methylated amorphous SiO2 (a model of SiOCH), with 2.8 Si-CH3 and 1.4 OH per nm², carrying the product of Mo(CO)6 → Mo(CO)5* + CO, H2 adsorbed, 1.45 nm² cell
functional: r2SCAN+rVV10
remark: one patch of a glass that a learned potential made; the slab may have a lower form
change in the cell's dipole moment on adsorption (positive if its positive end points outward): 0.00 e Å
ZPE correction to the adsorption energy: 0.05 eV